Computed values

Within DFT-r2SCAN, the 121Sb Mössbauer spectrum of Sc5Ga2Sb2 (Cmce) is found to have a Sb isomer shift δ (vs. InSb) of 1.35 mm/s, an electric quadrupole interaction parameter eQV_zz for antimony of -0.78 mm/s, a Sb-site V_zz of 1.77 ×10²¹ V/m² and a Sb quadrupolar asymmetry parameter η_Q of 0.94. Within DFT-r2SCAN, the 121Sb Mössbauer spectrum of PdSb2O6 (P-31m) is found to have a Sb isomer shift δ (vs. InSb) of 7.73 mm/s, an electric quadrupole interaction parameter eQV_zz for antimony of -2.83 mm/s, a Sb-site V_zz of 6.44 ×10²¹ V/m² and a Sb quadrupolar asymmetry parameter η_Q of 0.00. Within DFT-r2SCAN, the 121Sb Mössbauer spectrum of NdMnSbO (P4/nmm) is found to have a Sb isomer shift δ (vs. InSb) of 1.29 mm/s, an electric quadrupole interaction parameter eQV_zz for antimony of 1.56 mm/s, a Sb-site V_zz of -3.57 ×10²¹ V/m² and a Sb quadrupolar asymmetry parameter η_Q of 0.00. Within r²SCAN+rVV10, the 121Sb Mössbauer spectrum of BaAu2BiSb (P2_1/m) is found to have a Sb isomer shift δ (vs. InSb) of -1.75 mm/s, an electric quadrupole interaction parameter eQV_zz for antimony of 9.60 mm/s, a Sb-site V_zz of -21.9 ×10²¹ V/m² and a Sb quadrupolar asymmetry parameter η_Q of 0.37. Within DFT-r2SCAN, the 121Sb Mössbauer spectrum of Nb8PdSi2Sb4 (I-42m) is found to have a Sb isomer shift δ (vs. InSb) of 2.35 mm/s, an electric quadrupole interaction parameter eQV_zz for antimony of -2.66 mm/s, a Sb-site V_zz of 6.07 ×10²¹ V/m² and a Sb quadrupolar asymmetry parameter η_Q of 0.12. Within DFT-r2SCAN, the 121Sb Mössbauer spectrum of Heusler Co2MnSb is found to have a Sb isomer shift δ (vs. InSb) of 3.89 mm/s and an electric quadrupole interaction parameter eQV_zz for antimony of 0.00 mm/s. Within r²SCAN+rVV10, the 121Sb Mössbauer spectrum of MnIn2SbSe6 (C2/c) is found to have a Sb isomer shift δ (vs. InSb) of -7.11 mm/s, an electric quadrupole interaction parameter eQV_zz for antimony of -0.55 mm/s, a Sb-site V_zz of 1.26 ×10²¹ V/m² and a Sb quadrupolar asymmetry parameter η_Q of 0.32. The 121Sb Mössbauer spectrum of Pb4LaSb3O13 (R3m) was studied in DFT-r2SCAN, where its Sb isomer shift δ (vs. InSb) equals 8.26 mm/s, its electric quadrupole interaction parameter eQV_zz for antimony equals 5.09 mm/s, its Sb-site V_zz equals -11.6 ×10²¹ V/m² and its Sb quadrupolar asymmetry parameter η_Q equals 0.14.